DFT results

Calculations on a technetium substitutional (Tc(C)) in C (space group Fd-3m) (charge +1, spin 1, about Td symmetry, nucleus: C with 4 C at 1.52 to 1.54 Å, 5.06 Å from the atom with the most spin, mean of 12 alike) with PBEsol on HSE06 geometries yield a ¹³C isotropic hyperfine parameter a_iso of 0.87 MHz, a dipolar ¹³C hyperfine coupling constant T (A∥ = a_iso + 2T) of 0.21 MHz and a ∫(ρ↑ − ρ↓) dV over the atom's Voronoi cell of 0.002 electrons. Calculations on the vacancy-carbon pair (V(N)–C(N)) in zinc-blende BN (charge +1, spin 1/2, about Cs symmetry, nucleus: C with 4 B at 1.49 to 1.62 Å, part of the defect, 4.1 Å from the atom with the most spin) with PBEsol on HSE06 geometries yield a ¹³C isotropic hyperfine parameter a_iso of -0.32 MHz, a dipolar ¹³C hyperfine coupling constant T (A∥ = a_iso + 2T) of 5.25 MHz and a ∫(ρ↑ − ρ↓) dV over the atom's Voronoi cell of 0.038 electrons. With HSE, we obtain for substitutional cobalt on the silicon site (Co(Si)) in 3C-SiC (3C polytype, charge -1, spin 2, about D2d symmetry, nucleus: C with 3 Si at 1.85 Å and 1 Co at 1.99 Å, 1.99 Å from the atom with the most spin, mean of 4 alike) a ¹³C isotropic hyperfine parameter a_iso of 8.88 MHz, a dipolar ¹³C hyperfine coupling constant T (A∥ = a_iso + 2T) of 4.02 MHz, a ∫(ρ↑ − ρ↓) dV over the atom's Voronoi cell of 0.179 electrons, an integrated s spin density inside the atomic PAW sphere of 0.007 electrons and a p-projected spin magnetization within the atom's PAW sphere of 0.085 electrons. Calculations on the sulfur-carbon pair (S(O)–C(O)) in β-Ga2O3 (space group C2/m) (charge +1, spin 1/2, on the O site with 3 Ga at a mean 1.91 Å and the O site with 3 Ga at a mean 1.91 Å, about C1 symmetry, nucleus: C with 1 S at 1.75 Å and 2 Ga at 1.94 to 2.02 Å, part of the defect and with the most spin) with PBEsol on HSE06 geometries (remark: this charge is never the stable one) yield a ¹³C isotropic hyperfine parameter a_iso of 62.3 MHz, a dipolar ¹³C hyperfine coupling constant T (A∥ = a_iso + 2T) of 52.7 MHz and a ∫(ρ↑ − ρ↓) dV over the atom's Voronoi cell of 0.575 electrons.